Relaxed structures from a DFT study of the As vacancy at the As core of the Frank partial of vacancy type in GaAs (F-43m)

They can include metastable forms and reference structures, such as a clean host or a free molecule. Learned potentials proposed many of the starting structures, and made any amorphous part.

The defect in the dipole's cell (As307Ga308, charge +1), relaxed in r2SCAN:
615
Lattice="21.3215 -21.2769 -1.8854 20.0624 21.2769 1.9412 0 0 16.0337" pbc="T T T"
As 26.305 -8.582 0.048
Ga 28.55 -7.608 0.028
As 33.074 -7.437 0.045
As 21.714 -5.303 0.05
As 28.518 -5.197 0.031
As 14.855 -4.956 0.041
Ga 24.016 -4.538 0.044
As 7.933 -4.152 0.042
Ga 30.557 -3.865 0.044
Ga 10.303 -3.625 -0.019
Ga 3.353 -2.949 0.045
As 24.1 -2.102 0.038
Ga 29.544 -1.685 0.038
Ga 26.364 -1.216 0.029
Ga 12.722 -1.054 -0.013
As 19.115 -18.331 0.105
Ga 21.504 -17.569 0.114
As 21.601 -15.107 0.091
Ga 23.964 -14.333 0.091
Ga 16.954 -14.096 0.087
As 23.987 -11.869 0.068
As 17.01 -11.63 0.076
Ga 26.311 -11.044 0.059
Ga 19.357 -10.945 0.072
Ga 12.435 -10.406 0.084
As 19.387 -8.492 0.062
As 12.452 -7.947 0.094
Ga 21.711 -7.751 0.057
Ga 14.82 -7.396 0.055
Ga 7.879 -6.633 0.053
Ga 35.277 -6.246 0.064
Ga 17.205 -4.34 0.052
As 35.284 -3.72 0.061
Ga 37.641 -2.839 0.068
As 17.27 -1.914 0.07
Ga 19.584 -1.163 0.054
As 3.497 -0.464 0.062
As 37.712 -0.342 0.062
Ga 9.486 7.569 1.83
As 14.086 7.661 1.944
As 9.545 10.033 1.9
Ga 11.692 11.35 1.932
As 29.778 -8.154 2.046
As 25.158 -5.31 2.045
Ga 27.416 -4.375 2.033
As 31.893 -4.25 2.047
Ga 13.74 -4.098 2.038
As 4.508 -3.831 2.044
Ga 6.893 -3.16 2.046
As 27.727 -1.944 2.034
Ga 22.998 -1.241 2.047
Ga 16.101 -1.074 2.037
Ga 4.801 0.33 2.043
Ga 31.877 1.004 2.038
As 22.981 1.187 2.043
Ga 25.293 1.963 2.036
Ga 18.486 2.109 2.039
As 4.975 2.827 2.035
As 32.159 3.486 2.03
Ga 34.545 4.039 2.033
As 25.294 4.369 2.03
Ga 27.643 4.933 2.027
Ga 20.809 5.315 2.038
As 7.373 6.186 1.972
As 34.658 6.525 2.022
As 27.726 7.366 2.015
As 20.843 7.752 2.002
Ga 30.106 7.865 2.017
Ga 23.161 8.489 2.005
Ga 16.33 8.594 1.981
As 30.129 10.322 2.009
As 23.193 10.933 1.993
As 16.308 11.036 1.965
Ga 25.535 11.613 1.999
Ga 18.613 11.874 1.977
As 25.574 14.065 1.99
As 18.64 14.331 1.968
Ga 20.979 15.112 1.979
As 21.047 17.572 1.972
As 22.697 -18.397 2.123
Ga 17.944 -17.481 2.107
As 25.156 -15.142 2.1
As 18.072 -15.003 2.092
Ga 20.435 -14.271 2.092
Ga 27.515 -14.298 2.098
As 20.491 -11.807 2.077
As 27.506 -11.792 2.07
As 13.553 -11.332 2.078
Ga 22.83 -11.041 2.071
Ga 15.906 -10.715 2.078
Ga 29.724 -10.624 2.062
As 22.852 -8.581 2.059
As 15.929 -8.26 2.072
Ga 25.164 -7.763 2.051
As 8.966 -7.563 2.063
Ga 18.278 -7.62 2.067
Ga 11.315 -6.968 2.069
Ga 31.898 -6.759 2.051
As 18.299 -5.179 2.065
As 11.336 -4.474 2.081
Ga 20.616 -4.448 2.055
Ga 34.06 -2.916 2.057
As 20.688 -2.009 2.057
As 13.709 -1.668 2.115
As 7.162 -0.649 2.053
As 34.069 -0.291 2.051
Ga 38.953 0.467 2.064
As 16.179 1.328 2.088
Ga 7.383 3.613 2.067
As 18.507 4.536 2.071
Ga 13.922 5.274 2.202
As 11.54 4.719 2.637
As 12.637 1.536 3.13
As 10.85 6.909 3.717
Ga 12.905 8.308 3.937
As 12.896 10.742 3.943
As 12.452 -7.936 4.049
Ga 28.528 -7.571 4.039
As 28.506 -5.173 4.043
Ga 30.56 -3.865 4.05
Ga 3.354 -2.953 4.042
Ga 29.546 -1.685 4.025
Ga 19.549 -1.157 4.044
Ga 26.372 -1.223 4.048
As 3.496 -0.469 4.021
Ga 1.161 0.41 4.012
As 30.537 0.512 4.046
Ga 35.362 0.529 4.048
As 26.396 1.158 4.047
Ga 21.84 2.031 4.037
Ga 14.837 2.14 3.991
As 35.622 3.059 4.043
Ga 3.772 3.659 4.031
As 28.735 4.127 4.049
As 21.9 4.463 4.045
Ga 31.124 4.485 4.046
Ga 24.213 5.201 4.049
As 31.215 6.943 4.027
Ga 33.58 7.483 4.028
As 24.269 7.63 4.01
As 17.431 7.791 4.002
Ga 26.612 8.281 3.997
Ga 19.73 8.592 4.006
As 26.645 10.715 3.997
As 19.751 11.042 3.987
Ga 29.02 11.25 4.008
Ga 15.133 11.795 3.967
Ga 22.077 11.803 3.993
As 15.154 14.271 3.956
As 22.124 14.26 3.984
Ga 24.476 14.973 3.996
Ga 17.471 15.144 3.969
As 17.507 17.613 3.961
Ga 19.874 18.411 3.971
As 19.971 20.888 3.965
As 19.116 -18.333 4.115
Ga 21.506 -17.575 4.124
As 21.596 -15.112 4.099
Ga 23.956 -14.338 4.095
Ga 16.951 -14.101 4.092
As 23.98 -11.872 4.077
As 17.009 -11.634 4.08
Ga 26.299 -11.041 4.067
Ga 19.357 -10.946 4.079
Ga 12.441 -10.394 4.066
As 26.298 -8.578 4.057
As 19.389 -8.494 4.069
Ga 21.714 -7.751 4.063
Ga 14.813 -7.363 4.075
As 33.08 -7.429 4.053
Ga 7.859 -6.64 4.067
Ga 35.281 -6.237 4.069
As 21.718 -5.304 4.057
As 14.837 -4.915 4.073
Ga 24.022 -4.54 4.051
Ga 17.189 -4.312 4.063
As 7.901 -4.168 4.069
As 35.285 -3.713 4.06
Ga 37.643 -2.833 4.075
As 24.106 -2.105 4.051
As 17.226 -1.887 4.052
As 37.713 -0.338 4.067
As 19.527 1.274 4.07
As 8.582 2.598 4.073
Ga 17.371 5.357 4.074
Ga 10.263 -3.632 4.183
Ga 12.626 -0.612 4.159
Ga 8.212 0.127 4.182
As 15.09 4.522 4.157
Ga 11.098 2.942 4.369
As 10.313 -1.214 4.831
Ga 28.612 1.836 4.803
Ga 9.694 7.279 5.938
As 9.643 9.88 5.874
Ga 11.684 11.355 5.944
Ga 29.744 -10.643 5.97
As 29.782 -8.164 6.022
As 27.749 -1.941 6.049
Ga 22.972 -1.251 6.048
Ga 31.935 0.884 6.048
As 22.93 1.176 6.037
Ga 25.214 1.922 6.035
As 4.987 2.818 6.033
As 32.156 3.423 6.039
Ga 7.433 3.586 6.04
Ga 34.53 4.03 6.045
As 25.335 4.35 6.033
Ga 27.668 5.067 6.031
Ga 20.791 5.306 6.049
As 7.429 6.13 5.963
As 34.655 6.518 6.036
As 27.711 7.464 6.021
As 14.015 7.622 5.983
As 20.851 7.744 6.008
Ga 30.108 7.886 6.024
Ga 23.166 8.487 6.013
Ga 16.262 8.566 5.995
As 30.135 10.34 6.016
As 23.188 10.928 6
As 16.297 11.022 5.977
Ga 25.533 11.587 6.007
Ga 18.602 11.866 5.986
As 25.563 14.04 6.001
As 18.636 14.326 5.976
Ga 20.975 15.108 5.984
As 21.047 17.57 5.975
As 22.706 -18.398 6.133
Ga 17.942 -17.481 6.114
As 25.159 -15.144 6.095
As 18.069 -15.002 6.099
Ga 20.431 -14.271 6.098
Ga 27.525 -14.319 6.07
As 20.489 -11.807 6.084
As 27.518 -11.804 6.055
As 13.541 -11.311 6.084
Ga 22.826 -11.039 6.077
Ga 15.902 -10.724 6.08
As 22.853 -8.579 6.067
As 15.927 -8.274 6.068
Ga 25.164 -7.759 6.06
As 8.97 -7.576 6.07
Ga 18.273 -7.622 6.069
Ga 11.355 -7.101 6.079
Ga 31.897 -6.758 6.054
As 25.161 -5.307 6.056
As 18.293 -5.183 6.061
As 11.401 -4.673 6.08
Ga 20.609 -4.453 6.058
Ga 27.419 -4.37 6.053
As 31.893 -4.245 6.058
Ga 13.726 -4.001 6.074
As 4.457 -3.86 6.054
Ga 6.818 -3.194 6.07
Ga 34.075 -2.932 6.067
As 20.656 -2.017 6.052
As 13.822 -1.548 6.093
Ga 16.174 -1.012 6.076
As 6.883 -0.679 6.089
As 34.129 -0.321 6.06
Ga 4.648 0.343 6.056
Ga 38.963 0.465 6.074
As 16.001 1.389 6.056
Ga 18.349 2.131 6.053
As 18.481 4.551 6.078
Ga 13.79 5.189 6.125
As 11.445 4.446 6.234
Ga 28.611 1.838 7.275
As 10.311 -1.225 7.35
Ga 28.551 -7.602 8.043
As 14.844 -4.949 8.047
Ga 10.259 -3.652 7.985
As 24.105 -2.103 8.048
Ga 26.369 -1.217 8.039
Ga 8.228 0.121 8.002
As 30.532 0.514 8.046
As 26.393 1.163 8.028
As 19.55 1.27 8.017
Ga 21.854 2.028 8.04
As 35.622 3.056 8.049
Ga 3.789 3.658 8.026
As 28.733 4.131 8.019
As 21.909 4.459 8.042
Ga 31.124 4.487 8.026
Ga 24.219 5.198 8.02
As 10.912 6.899 7.978
As 31.213 6.945 8.027
Ga 33.575 7.499 8.033
As 24.267 7.627 8.021
As 17.438 7.801 7.998
Ga 26.609 8.275 8.042
Ga 12.822 8.376 7.956
Ga 19.736 8.591 8.004
As 26.638 10.707 8.022
As 12.911 10.796 7.957
As 19.748 11.039 7.993
Ga 29.01 11.245 8.019
Ga 15.143 11.827 7.974
Ga 22.071 11.794 8.002
As 22.107 14.247 7.992
As 15.161 14.297 7.967
Ga 24.453 14.951 7.999
Ga 17.479 15.159 7.977
As 17.515 17.625 7.969
Ga 19.886 18.419 7.979
As 19.998 20.894 7.974
As 19.114 -18.332 8.12
Ga 21.502 -17.571 8.125
As 21.596 -15.108 8.102
Ga 23.956 -14.332 8.091
Ga 16.953 -14.097 8.1
As 23.986 -11.869 8.078
As 17.009 -11.631 8.086
Ga 26.31 -11.04 8.057
Ga 19.357 -10.945 8.085
Ga 12.433 -10.405 8.101
As 26.306 -8.579 8.06
As 19.388 -8.494 8.073
As 12.447 -7.948 8.109
Ga 21.712 -7.751 8.069
Ga 14.814 -7.387 8.065
As 33.072 -7.414 8.074
Ga 7.858 -6.652 8.072
Ga 35.28 -6.235 8.087
As 21.717 -5.304 8.06
As 28.518 -5.193 8.051
Ga 24.019 -4.538 8.057
Ga 17.192 -4.326 8.065
As 7.897 -4.185 8.064
Ga 30.56 -3.867 8.064
As 35.285 -3.712 8.082
Ga 3.352 -2.954 8.063
Ga 37.644 -2.835 8.087
As 17.242 -1.903 8.073
Ga 29.547 -1.685 8.059
Ga 19.559 -1.161 8.066
Ga 12.622 -0.702 8.077
As 3.491 -0.47 8.085
As 37.714 -0.34 8.08
Ga 1.159 0.409 8.056
Ga 35.363 0.527 8.074
As 8.546 2.628 8.097
As 15.033 4.564 8.12
Ga 17.337 5.374 8.072
Ga 14.986 2.175 8.168
Ga 10.939 3.415 8.352
As 12.65 1.633 8.913
Ga 9.519 7.62 9.789
As 14.089 7.709 9.943
As 9.541 10.078 9.923
As 22.991 1.185 10.041
As 16.252 1.323 10.042
Ga 25.3 1.962 10.044
Ga 18.524 2.119 10.041
As 32.157 3.487 10.047
As 25.295 4.368 10.044
As 18.508 4.544 10.049
Ga 27.643 4.933 10.043
Ga 20.808 5.316 10.04
As 7.41 6.184 9.968
As 34.657 6.526 10.038
As 27.725 7.366 10.03
As 20.843 7.752 10.019
Ga 30.105 7.866 10.033
Ga 23.159 8.485 10.022
Ga 16.334 8.606 10.003
As 30.127 10.323 10.025
As 23.186 10.926 10.01
As 16.316 11.049 9.982
Ga 11.689 11.379 9.955
Ga 25.525 11.601 10.016
Ga 18.618 11.88 9.995
As 25.557 14.047 10.007
As 18.642 14.336 9.985
Ga 20.979 15.112 9.996
As 21.046 17.572 9.99
As 22.69 -18.399 10.135
Ga 17.943 -17.481 10.122
As 25.137 -15.141 10.099
As 18.071 -15.002 10.106
Ga 20.434 -14.27 10.105
Ga 27.487 -14.295 10.059
As 20.49 -11.806 10.09
As 27.492 -11.789 10.072
As 13.552 -11.333 10.094
Ga 22.829 -11.04 10.082
Ga 15.907 -10.721 10.089
Ga 29.696 -10.602 10.06
As 22.851 -8.581 10.073
As 15.932 -8.27 10.074
As 29.77 -8.138 10.073
Ga 25.163 -7.763 10.064
As 8.959 -7.571 10.082
Ga 18.279 -7.625 10.077
Ga 11.308 -6.976 10.087
Ga 31.896 -6.754 10.081
As 25.158 -5.31 10.061
As 18.305 -5.186 10.064
As 11.318 -4.488 10.088
Ga 20.62 -4.452 10.064
Ga 27.415 -4.374 10.052
As 31.891 -4.246 10.074
Ga 13.723 -4.132 10.055
As 4.495 -3.844 10.066
Ga 6.878 -3.193 10.079
Ga 34.059 -2.914 10.079
As 20.696 -2.014 10.053
As 27.727 -1.942 10.051
As 13.704 -1.727 10.054
Ga 23.004 -1.242 10.055
Ga 16.084 -1.072 10.058
As 7.143 -0.694 10.095
As 34.068 -0.29 10.07
Ga 4.801 0.322 10.065
Ga 38.953 0.466 10.084
Ga 31.875 1.005 10.055
As 4.993 2.822 10.051
Ga 7.41 3.606 10.073
Ga 34.544 4.039 10.05
Ga 13.922 5.318 10.149
As 11.518 4.751 10.559
As 12.714 1.547 11.408
As 10.819 6.925 11.707
Ga 15.045 2.174 11.941
Ga 12.89 8.296 11.932
As 17.264 -1.911 12.034
Ga 29.542 -1.682 12.045
Ga 19.58 -1.167 12.047
As 3.501 -0.471 12.044
Ga 1.161 0.407 12.034
Ga 21.882 2.031 12.045
Ga 3.761 3.661 12.03
As 31.213 6.942 12.043
Ga 33.579 7.483 12.046
As 24.272 7.63 12.027
As 17.444 7.799 12.018
Ga 26.613 8.278 12.014
Ga 19.741 8.599 12.028
As 12.895 10.732 11.961
As 26.643 10.712 12.014
As 19.752 11.044 12.005
Ga 29.017 11.246 12.027
Ga 15.133 11.789 11.983
Ga 22.077 11.801 12.013
As 15.153 14.266 11.976
As 22.118 14.256 12.003
Ga 24.469 14.963 12.013
Ga 17.47 15.141 11.987
As 17.507 17.61 11.98
Ga 19.874 18.409 11.99
As 19.971 20.886 11.985
As 19.114 -18.333 12.13
Ga 21.502 -17.573 12.138
As 21.593 -15.11 12.114
Ga 23.952 -14.336 12.107
Ga 16.953 -14.102 12.109
As 23.973 -11.871 12.092
As 17.01 -11.635 12.095
Ga 26.291 -11.041 12.077
Ga 19.358 -10.948 12.095
Ga 12.44 -10.397 12.084
As 26.292 -8.578 12.074
As 19.39 -8.496 12.083
As 12.453 -7.94 12.066
Ga 21.715 -7.753 12.079
Ga 28.519 -7.567 12.064
Ga 14.823 -7.398 12.085
As 33.08 -7.449 12.078
Ga 7.862 -6.644 12.09
Ga 35.28 -6.248 12.09
As 21.718 -5.305 12.071
As 28.5 -5.169 12.067
As 14.859 -4.96 12.06
Ga 24.022 -4.541 12.068
Ga 17.206 -4.334 12.067
As 7.904 -4.17 12.1
Ga 30.554 -3.862 12.074
As 35.284 -3.721 12.08
Ga 3.352 -2.955 12.062
Ga 37.641 -2.838 12.094
As 24.106 -2.105 12.065
Ga 26.37 -1.22 12.064
Ga 12.675 -0.783 12.075
As 37.71 -0.342 12.085
As 30.534 0.514 12.064
Ga 35.361 0.529 12.066
As 26.393 1.161 12.064
As 19.585 1.265 12.052
As 8.577 2.632 12.116
As 35.622 3.059 12.059
As 28.732 4.126 12.068
As 21.902 4.464 12.052
Ga 31.123 4.485 12.064
As 15.147 4.551 12.094
Ga 24.214 5.202 12.063
Ga 17.422 5.372 12.061
Ga 10.269 -3.649 12.196
Ga 8.24 0.14 12.186
Ga 11.044 3.189 12.384
As 10.352 -1.215 12.83
Ga 28.609 1.836 12.823
Ga 9.56 7.333 13.835
As 7.351 6.154 13.949
As 9.607 9.887 13.878
Ga 29.725 -10.657 14.003
As 29.78 -8.176 14.038
As 13.917 -1.623 14.016
As 16.134 1.341 13.987
Ga 18.47 2.128 14.042
As 4.952 2.829 14.043
Ga 27.666 5.068 14.05
As 13.977 7.526 13.971
As 27.711 7.464 14.039
As 20.861 7.745 14.026
Ga 30.108 7.884 14.042
Ga 16.239 8.521 14.006
Ga 23.174 8.489 14.031
As 30.135 10.337 14.034
As 23.192 10.929 14.018
As 16.281 10.986 13.993
Ga 11.69 11.329 13.962
Ga 25.536 11.587 14.025
Ga 18.591 11.849 14.005
As 25.565 14.041 14.02
As 18.629 14.313 13.995
Ga 20.97 15.101 14.003
As 21.043 17.564 13.995
As 22.696 -18.397 14.149
Ga 17.943 -17.48 14.132
As 25.145 -15.14 14.115
As 18.072 -15 14.118
Ga 20.435 -14.27 14.118
Ga 27.501 -14.306 14.099
As 20.489 -11.806 14.103
As 27.5 -11.8 14.075
As 13.543 -11.313 14.102
Ga 22.827 -11.04 14.099
Ga 15.906 -10.731 14.1
As 22.85 -8.58 14.087
As 15.932 -8.283 14.089
Ga 25.161 -7.762 14.081
As 8.978 -7.577 14.089
Ga 18.277 -7.629 14.087
Ga 11.361 -7.103 14.099
Ga 31.896 -6.765 14.071
As 25.157 -5.308 14.075
As 18.299 -5.19 14.077
As 11.418 -4.667 14.099
Ga 20.615 -4.457 14.075
Ga 27.412 -4.366 14.075
As 31.892 -4.25 14.075
Ga 13.767 -4.084 14.061
As 4.474 -3.842 14.075
Ga 6.839 -3.16 14.095
Ga 34.074 -2.934 14.084
As 20.667 -2.019 14.068
As 27.741 -1.937 14.07
Ga 22.981 -1.251 14.066
Ga 16.265 -1.067 14.074
As 6.938 -0.625 14.128
As 34.127 -0.322 14.077
Ga 4.665 0.349 14.072
Ga 38.96 0.464 14.09
Ga 31.934 0.884 14.066
As 22.936 1.177 14.062
Ga 25.218 1.923 14.058
As 32.156 3.422 14.056
Ga 7.367 3.615 14.07
Ga 34.531 4.03 14.062
As 25.331 4.351 14.051
As 18.497 4.551 14.087
Ga 13.872 5.074 14.095
Ga 20.807 5.307 14.063
As 34.656 6.517 14.053
As 12.211 3.316 14.539
Ga 28.609 1.837 15.297
As 10.375 -1.134 15.36
As 10.709 6.853 15.892
Ga 8.274 0.29 16.03
Ga 3.771 3.663 16.049
As 28.732 4.132 16.036
Ga 31.124 4.486 16.044
Ga 24.218 5.2 16.041
As 31.214 6.944 16.044
As 24.271 7.629 16.04
As 17.441 7.797 16.01
Ga 12.83 8.211 15.976
Ga 19.743 8.593 16.018
As 12.876 10.673 15.97
As 26.642 10.71 16.04
As 19.751 11.04 16.01
Ga 29.015 11.243 16.038
Ga 15.113 11.767 15.989
Ga 22.077 11.799 16.019
As 15.145 14.254 15.983
As 22.115 14.254 16.011
Ga 24.465 14.964 16.017
Ga 17.465 15.136 15.994
As 17.506 17.609 15.986
Ga 19.878 18.411 15.997
As 19.993 20.889 15.99
Ga 1.159 0.409 16.068
As 30.532 0.514 16.064
Ga 35.362 0.527 16.089
As 26.391 1.165 16.054
As 19.56 1.269 16.058
Ga 21.865 2.029 16.072
Ga 15.373 2.251 16.07
As 8.596 2.855 16.098
As 35.623 3.056 16.066
As 21.907 4.461 16.067
Ga 17.4 5.372 16.114
Ga 33.576 7.497 16.05
Ga 26.612 8.277 16.061
As 15.071 4.591 16.171
Ga 10.79 4.37 16.252
